First-principles data

## NiHfSi(210) surface [Pnma, no. 62], spin polarisation off
r2SCAN meta-GGA results
E_vac − E_F: 4.36 eV

## Pd2Bi [I4/mmm]
DFT (PBEsol) results
net spin moment: 0.00 μB per atom

## InCu16Ni47 [I4/mmm, no. 139]
r2SCAN meta-GGA results
remark: the magnetic order is undecided
net spin moment: 0.40 μB per atom

## Pr4SbTe3 [I4/mmm, no. 139]
r²SCAN+rVV10 results
E_f: -1.67 eV atom⁻¹

## Li3Pd5 [Cmmm], (221) surface
r2SCAN meta-GGA results
adsorption energy E_ads of H at the r2SCAN level: -0.67 eV
adsorption energy E_ads of S at the r2SCAN level: -1.781 eV
r²SCAN adsorption energy difference ΔE_H* − ΔE_S*: 1.11 eV

## trigonal Ti5Na4O12(11-22) surface
r²SCAN+rVV10 results
E_vac − E_VBM: 6.60 eV

## ScAsS [P4/nmm]
r2SCAN meta-GGA results
remark: with most of the surface rearranged
equilibrium crystal shape (ECS) elongation: 1.09
Wulff shape flatness: 1
Wulff area fraction of the main facet family: 60 %
average surface energy γ_avg of the Wulff particle: 0.575 J m-2
formation energy of a 5 nm nanoparticle: -1.431 eV atom⁻¹
particle sphericity from the Wulff construction: 0.93

## Y4Al2O9 [P21/c]
DD-r²SCANH with spin-orbit coupling results
calculated band-gap energy: 7.45 eV

## Ni3Ca2Si2(101) surface [Pmma, no. 51], spin polarisation off
r2SCAN meta-GGA results
specific surface energy: 1.36 J m-2

## Hf2ZrGe2 [P4/mbm]
r2SCAN meta-GGA results
bulk modulus: 138 GPa

## Li4Sr3Si2N6 [C2/m]
r²SCAN+rVV10 results
V/N: 12.1 Å^3/atom

## Bi2Ag4O5 [Pnna, no. 52]
DD-RSH-CAM results
calculated electronic band gap from the dielectric-dependent range-separated hybrid DD-RSH-CAM: 3.60 eV

## IrNiCa2O6 [P21/c, no. 14]
r2SCAN meta-GGA results
E_f: -1.95 eV atom⁻¹

## AgCu7 [Pmmm, no. 47]
BEEF-vdW results
V/N: 13.2 Å^3/atom

## FeMn4Ge [C2/m, no. 12]
r2SCAN meta-GGA results
largest site-resolved magnetic moment: 3.45 Bohr magnetons
μ_0M: 0.00 T
absolute DOS spin polarization at E_F: 0.00 %
lowest energy among non-FM spin configurations, referenced to FM: -149 meV per magnetic atom

## ScGaO3 [P63cm]
DD-RSH-CAM with spin-orbit coupling results
calculated excess of the smallest direct bandgap over the fundamental bandgap at the DD-RSH-CAM level: 0.15 eV